rev-vdW-DF2 predicts that the reaction Ru(C2H5)Cp(CO)2* + O* → Ru(cyclo[CCHCHCHCH])(C2H5)(CO)2* + OH* on Ru(0001) has a length of the breaking C-H bond in the transition state of 1.41 Å, a H···O distance in the TS geometry (bond making) of 1.25 Å, a transition-state imaginary-mode wavenumber with immobile slab atoms, sign dropped of 1347 1/cm, a q_Bader(ads) at the TS of -1.65 e and a ZPVE correction to the forward barrier height of -0.19 eV.